{"formula": "BaSrCrNbO6", "sg": "F-43m, No. 216", "xc": "hybrid DFT (HSE06)", "remark": "not the ground state", "Voigt–Reuss–Hill shear modulus [GPa]": 112.9, "isotropic Young's modulus in the Voigt–Reuss–Hill (VRH) scheme [GPa]": 279.5, "maximum site-projected spin moment [μB]": 2.812, "Hill-averaged Poisson ratio": 0.238, "longitudinal sound speed in the polycrystalline material [km/s]": 7.307, "polycrystalline transverse sound velocity [km/s]": 4.284}